- SiC [P6_3/mmc]: revPBE density of states within about 0.4 eV of the Fermi energy 0.100 states/eV per atom
- PdNiSi2 [P2_1/m]: SevenNet-l3i5 (machine-learned potential) (remark: without LO-TO splitting) highest phonon wavenumber at q = 0 (without LO–TO splitting) 364 cm⁻¹